First-principles data

With r2SCAN+rVV10, we obtain for monoclinic C<sub>6</sub>H<sub>2</sub>Cl<sub>3</sub>OTl [C2/c, #15] a mean electron effective mass of 1.30 m_e. Calculations on monoclinic AlKGe<sub>3</sub>O<sub>8</sub> [Cm, #8] with DFT-r2SCAN yield a mean electron effective mass of 0.38 m_e. With r2SCAN+U, we obtain for iseite (Mo<sub>3</sub>Mn<sub>2</sub>O<sub>8</sub>) a mean electron effective mass of 8.90 m_e. With DFT-r2SCAN, we obtain for NaCrSe2 [R-3m] a mean electron effective mass of 0.52 m_e. With r2SCAN+U, we obtain for rhombohedral Ni<sub>5</sub>VP<sub>6</sub>O<sub>24</sub> [R3, #146] a mean electron effective mass of 11.00 m_e. Calculations on 6H-Ru<sub>2</sub>CaBa<sub>3</sub>O<sub>9</sub> with DFT-r2SCAN yield a mean electron effective mass of 3.60 m_e. Calculations on monoclinic sodium tetrachlorobismuthate [C2/c, #15] with r2SCAN+rVV10 yield a mean electron effective mass of 2.40 m_e. With r2SCAN+rVV10, we obtain for monoclinic Np<sub>2</sub>LaNa<sub>3</sub>Te<sub>6</sub> [C2/m, #12] a mean electron effective mass of 0.46 m_e. Calculations on CsRb3Ag2P2 [Pm] with r2SCAN+rVV10 yield a mean electron effective mass of 0.42 m_e. Calculations on tetragonal AuRb<sub>2</sub>HCl<sub>6</sub> [I4/mmm, #139] with r2SCAN+rVV10 yield a mean electron effective mass of 1.70 m_e. Calculations on tetragonal Mg<sub>2</sub>GeSe<sub>4</sub> [I-42m, #121] with r2SCAN+rVV10 yield a mean electron effective mass of 0.79 m_e. With r2SCAN+rVV10, we obtain for cubic neon [Fm-3m, #225] a mean electron effective mass of 0.75 m_e. In experiments on Ne (solid, Fm-3m), the electron mass is 0.5 m_e (from Wannier series of Xe impurity, impurity exciton spectra).